Simulation summary

Formula & Space group & Case & Theory & Energy relative to the unstrained cell [meV/atom] & Uniaxial stress, positive in tension [GPa] \\
\hline
tetragonal PbSnTe₂ & No. 123 & +1.6% uniaxial strain along [001] & vdW-DF-cx & 3.065 & 1.780 \\